Calculated properties

Q: What does PBEsol give for VTaS5 (C2/m)?
A: The D(E) averaged from about 0.4 eV below to about 0.4 eV above EF is 0.552 states/eV per atom.

Task: estimate the PBEsol result for AuMn2 (I4/mmm) (remark: not the ground state; without LO-TO splitting).
Answer: highest phonon wavenumber at q = 0 (without LO–TO splitting) 272 cm⁻¹

Q: What does PBE give for ZnMg6S7 (R-3m) (-2.25% biaxial strain in the (0001) plane, other dimensions held)?
A: The average electron effective mass is 0.42 m0.

Task: estimate the PBEsol result for Zr3SiO4 (Imm2).
Answer: a 2.973 angstrom, cell length b 12.44 angstrom, lattice constant c 5.376 angstrom, ρ 6.111 g cm⁻³ and average nearest-neighbor distance 2.218 angstrom

Q: What does r2SCAN give for GaIn5N5Sb (P3m1)?
A: The lowest ω_opt(Γ) (< 0 if imaginary) is 16.65 cm⁻¹.

Task: estimate the PET-OMat-S (machine-learned potential) result for Mo2HfN3 (P6_3/mmc) (+1% biaxial strain in the (11-20) plane).
Answer: cell volume per atom 10.8 Å3/atom

Experimentally, Si3N4 (amorphous) has a band gap of 5.0 eV (stoichiometric).
Task: estimate the WC result for β-Si3N4.
Answer: calculated band-gap energy 4.06 eV

Measurements on Se (phase not stated) at ambient pressure find a bulk modulus of 9.1 GPa (298 K, isothermal).
Q: What does SevenNet-0 (machine-learned potential) give for simple cubic Se (Pm-3m) (at 4.5 GPa)?
A: The bulk modulus K is 104 GPa.